{"compound": "α-cristobalite SiO2(101) with 4.9 single silanols per nm²", "system": "band of the bend of CH bonded to two C and Hf (mixed with the rock of CH3 bonded to N; the 2nd highest in wavenumber of 5 such; 2 modes per cell) at the reacting site before the step O-Hf(C5H5)(NMe2)2* → O-HfH(C5H5)(NMe2)* + MeN=CH2 (earlier: HfCp(NMe2)3 binds at O-H and loses NMe2 as HNMe2), 1.6 nm² cell", "method": "r2SCAN+rVV10", "relative contribution of the named vibration to the band [%]": 54}
{"compound": "Si(100)-(2×1) with 0.5 ML NH₂ and 0.5 ML H (one of each on every dimer, NH₂ all on one side of the row)", "system": "band of the rock of CH3 bonded to Si (the 2nd highest in wavenumber of 3 such; 2 modes per cell) at the reacting site after the step N-H* + SiMe3(NMe2) → N-SiMe3* + HNMe2, 1.2 nm² supercell", "method": "r2SCAN+rVV10", "remark": "the product may have lower forms", "relative contribution of the named vibration to the band [%]": 70}
{"compound": "adsorbate-free β-Si₃N₄(0001) surface", "system": "band of the scissor of CH2 bonded to C and N (mixed with the umbrella of CH3 bonded to N; the lower in wavenumber of 2 such; one mode per cell) at the reacting site after the step Hf(NEtMe)4 → Hf(NEtMe)3* + NEtMe*, 1.5 nm² supercell", "method": "r2SCAN+rVV10", "remark": "the product may have lower forms", "relative contribution of the named vibration to the band [%]": 54}
{"compound": "hydroxylated α-Al2O3(0001), with 15.3 bridging OH per nm²", "system": "band of the symmetric Si-C stretch of CH3 bonded to Si (mixed with the skeletal bend at Al bonded to six O; one mode per cell) at the reacting site after the step O-H* + SiMe3Cl → O-SiMe3* + HCl, 1.4 nm² cell", "method": "r2SCAN+rVV10", "remark": "the product may have lower forms; less sure, as it couples to atoms that were held", "relative contribution of the named vibration to the band [%]": 40}
{"compound": "hydroxylated monoclinic HfO₂(1̄11) with terminal and bridging OH densities of 2.3 and 2.3 nm⁻² respectively", "system": "band of the bend of OH bonded to Hf and Zn (the lower in wavenumber of 2 such; one mode per cell) at the reacting site after the step O-H* + ZnEt2 → O-ZnEt* + C2H6, 1.3 nm² supercell", "method": "r2SCAN+rVV10", "remark": "the product may have lower forms", "relative contribution of the named vibration to the band [%]": 75}